Compound  Method  Remark  Result  lab value
InAs/InAsP (P fraction 0.5625) interface grown on GaSb(001)  HSE06 + SOC  -  conduction band offset ΔEc (positive if lower in InAs) 0.259 eV; valence band offset ΔEv (positive if lower in InAs0.4375P0.5625) 0.124 eV; calculated band gap Eg of InAs 0.263 eV; calculated band gap Eg of InAs0.4375P0.5625 0.645 eV  -
PbHfO3/PbZrO3 on PbHfO3(001)  a dielectric-dependent hybrid + SOC  this method failed a lab check: barrier for electrons  conduction band offset ΔEc (positive if lower in PbHfO3) 0.160 eV  -
Zn0.0625Cd0.9375Se0.9375Te0.0625/MgS0.625Se0.0625Te0.3125 interface grown on InP(001)  HSE06 + SOC  -  conduction band offset ΔEc (positive if lower in Zn0.0625Cd0.9375Se0.9375Te0.0625) 1.363 eV; valence band offset ΔEv (positive if lower in MgS0.625Se0.0625Te0.3125) 0.442 eV; calculated band gap Eg of Zn0.0625Cd0.9375Se0.9375Te0.0625 1.236 eV; calculated band gap Eg of MgS0.625Se0.0625Te0.3125 3.041 eV  -
Ge/SiGe (Ge fraction 0.6875) interface grown on Si0.25Ge0.75(001)  HSE06 + SOC  -  conduction band offset ΔEc (positive if lower in Ge) -0.102 eV; valence band offset ΔEv (positive if lower in Si0.3125Ge0.6875) 0.299 eV; calculated band gap Eg of Ge 0.704 eV; calculated band gap Eg of Si0.3125Ge0.6875 0.902 eV  -
InGaSb (In fraction 0.375)/InGaSb (In fraction 0.125) interface grown on GaSb(001)  HSE06 + SOC  -  conduction band offset ΔEc (positive if lower in In0.375Ga0.625Sb) 0.042 eV; valence band offset ΔEv (positive if lower in In0.125Ga0.875Sb) 0.082 eV; calculated band gap Eg of In0.375Ga0.625Sb 0.329 eV; calculated band gap Eg of In0.125Ga0.875Sb 0.453 eV  -
AlN/AlGaN (Al fraction 0.75) interface grown on Al0.75Ga0.25N(0001)  HSE06 + SOC  -  conduction band offset ΔEc (positive if lower in AlN) -0.450 eV; calculated band gap Eg of AlN 5.496 eV; calculated band gap Eg of Al0.75Ga0.25N 4.920 eV  -
In0.8125Al0.1875As0.3125P0.6875/InP on InP(001)  HSE06 + SOC  -  conduction band offset ΔEc (positive if lower in In0.8125Al0.1875As0.3125P0.6875) -0.100 eV; valence band offset ΔEv (positive if lower in InP) 0.071 eV; calculated band gap Eg of In0.8125Al0.1875As0.3125P0.6875 1.413 eV; calculated band gap Eg of InP 1.384 eV  -
AlGaAs (Al fraction 0.8125)/InAlAs (In fraction 0.0625) interface grown on GaAs0.5625P0.4375(001)  HSE06 + SOC  -  conduction band offset ΔEc (positive if lower in Al0.8125Ga0.1875As) -0.084 eV; valence band offset ΔEv (positive if lower in In0.0625Al0.9375As) 0.044 eV; calculated band gap Eg of Al0.8125Ga0.1875As 1.817 eV; calculated band gap Eg of In0.0625Al0.9375As 1.776 eV  -
Al0.1875Ga0.8125As0.5625Sb0.4375/InP interface grown on InP(001)  HSE06 + SOC  -  conduction band offset ΔEc (positive if lower in Al0.1875Ga0.8125As0.5625Sb0.4375) -0.271 eV; valence band offset ΔEv (positive if lower in InP) 0.720 eV; calculated band gap Eg of Al0.1875Ga0.8125As0.5625Sb0.4375 0.935 eV; calculated band gap Eg of InP 1.384 eV  -
Al0.375Ga0.625P/In0.1875Ga0.8125P on Al0.375Ga0.625P(001)  HSE06 + SOC  -  conduction band offset ΔEc (positive if lower in Al0.375Ga0.625P) 0.169 eV; valence band offset ΔEv (positive if lower in In0.1875Ga0.8125P) -0.310 eV; calculated band gap Eg of Al0.375Ga0.625P 2.235 eV; calculated band gap Eg of In0.1875Ga0.8125P 2.095 eV  -
Si/SiGe (Ge fraction 0.5) interface grown on Si(110)  HSE06 + SOC  -  conduction band offset ΔEc (positive if lower in Si) 0.110 eV; valence band offset ΔEv (positive if lower in Si0.5Ge0.5) -0.539 eV; calculated band gap Eg of Si 1.123 eV; calculated band gap Eg of Si0.5Ge0.5 0.693 eV  the interface of Si with Si0.5Ge0.5: conduction band offset = 185 meV (Si0.5Ge0.5's edge is the higher, film, 298 K, strain-symmetrized superlattice, I-V transport), valence band offset = 360 meV (Si0.5Ge0.5's edge is the higher, film, strained, on unstrained Si (y = 0), error 60 meV, in situ x-ray photoemission)
KTa0.25Nb0.75O3/LaGa0.5Sc0.5O3 interface grown on KTa0.25Nb0.75O3(001)  a dielectric-dependent hybrid + SOC  this method failed a lab check: barrier for electrons  conduction band offset ΔEc (positive if lower in KTa0.25Nb0.75O3) 3.402 eV  -